Pd5Ga3 (Pbam), r2SCAN structure, axes c < a < b by r2SCAN meta-GGA => average Fermi velocity 4.97 ×10⁵ m/s